Simulation summary

CsSb(PO₄)₂ (101̄0) surface (P3̄, #147), O (out of PO₂) termination above PO (out of PO₂) and O, from the bulk band edges / r2SCAN meta-GGA / ionization energy: 8.41 eV
Rb₂PuCl₅ (110) surface (Pnma, #62), Cl termination above Cl / r2SCAN+rVV10 / displacement of surface chlorine atoms away from the middle of the slab: -0.39 Å
BaSn₀.₅Zr₀.₅(PO₄)₂ (C2/m, #12), randomly mixed alloy / HSE06 hybrid DFT / Eg to the CB edge at the BZ-boundary k-point (0, 0, 0.5): 6.33 eV / separation between the VBM and the conduction-band edge close to wave vector (0.28, 0, −0.18): 6.39 eV
SrGaAlS₄ (P4/nbm, #125), self-trapped hole (STH) / r2SCAN meta-GGA / polaron binding energy: 0.10 eV / level position above the VBM: 0.78 eV / energy cost of the lattice distortion: 0.68 eV